First-principles data

r²SCAN ΔSCF on r²SCAN+rVV10 geometries gives a surface Ni atom (bonded to 6 Al and 4 Ni, and to Ga of the adsorbate; 0.2 Å below the adsorbate-free surface's top heavy atom) beside reacted GaCl3 (split into Cl2Ga (on Al and Ni) and Cl (on Al and Ni)) on clean NiAl(110) (surface concentration Γ = 1.08 nm⁻²) (remark: its lab check passed, but had no case like this; other products may be lower) a core-level Ni 2p3/2 binding energy (from the Fermi level, calibrated to one measured line) of 853.15 eV, a core-level Ni 2p3/2 binding-energy shift (relative to the substrate's own line) of 0.27 eV, an initial-state part of the Ni 2p3/2 shift (relative to the substrate's own line) of 0.23 eV and a final-state (screening) part of the Ni 2p3/2 shift (relative to the substrate's own line) of 0.04 eV.

r²SCAN ΔSCF on r²SCAN+rVV10 geometries predicts that a surface Ni atom (bonded to 4 Si, and to Cl of the adsorbate; 0.2 Å above the adsorbate-free surface's top heavy atom) beside reacted TaCl5 (split into Cl3Ta (on Ni and Si) and 2 × Cl (on Si)) on bare Pnma-NiSi(010) (shortest cell edge along b) (surface concentration Γ = 0.89 nm⁻²) (remark: its lab check passed, but had no case like this; the thin slab distorts; the surface is metastable, as it has a lower form; its calibration, in a metal, may not carry over; other products may be lower) has a core-level Ni 2p3/2 binding energy (from the Fermi level, calibrated to one measured line) of 852.89 eV.